Crystal, Case, observed, Method, Remark, Result
ordered Sn₀.₅Ge₀.₅Se₂, "In_Ge center in a sheet, doped with 25% indium", -, HSEsol, "doubtful: the k-mesh, or the interpolation on it, may be too coarse", electron affinity χ 6.25 eV
sphalerite-type CdTe, -, "longitudinal speed of sound = 3.4 km/s (zincblende, 300 K), transverse speed of sound = 1.7 km/s (zincblende, 300 K), Debye temperature = 163 K (sphalerite, 0 K)", PBEsol, -, longitudinal acoustic velocity (polycrystalline average) 3.203 km/s; S-wave velocity of the polycrystalline material 1.546 km/s; θD from elastic constants 159.3 K